Computed values

According to optB88-vdW, B2 Se6 Sn1 Ti1 (R-3, no. 148) has a crystal density of 4.65 g/cm3 and a signed distance to the hull of all other phases (positive above) of 156 meV/atom.
At the r2SCAN+rVV10 level, Hg3Te2S (Imm2) shows a crystal density of 7.83 g/cm3, a signed distance to the hull of all other phases (positive above) of 29 meV/atom, a cohesive energy (E_coh) of 1.88 eV/atom and an electronic DOS g(E_F) of 0.01 per eV per atom.
According to DFT-r2SCAN, Nb3 W1 (Cmmm, no. 65) has a crystal density of 11.02 g/cm3, a signed distance to the hull of all other phases (positive above) of 23 meV/atom, a cohesive energy (E_coh) of 6.82 eV/atom and an electronic DOS g(E_F) of 1.07 per eV per atom.
According to DFT-r2SCAN, B10 Fe1 Pa2 (Pbam, no. 55) has a crystal density of 8.32 g/cm3, a signed distance to the hull of all other phases (positive above) of -5 meV/atom, a cohesive energy (E_coh) of 6.62 eV/atom and an electronic DOS g(E_F) of 0.40 per eV per atom.